| Crystal | System | Method | Remark | Segregation energy E_seg (zero: solute substituting in bulk MoSi2, negative: bound) [eV] |
|---|---|---|---|---|
| S substituting for Si at the coincidence interface of tetragonal MoSi2(110) with N-terminated WC-type TaN(0001) | substituting for Si 1.1 Å from the interface plane, one solute atom per 0.71 nm², matched at 4:9 surface cells, rotated by 0.1°, TaN strained by 2.8% and 2.5% | DFT (r2SCAN) | not checked against measurements; an idealized interface, with no sites tried inside the TaN; the solute relaxes over 1 Å off that site | -0.88 |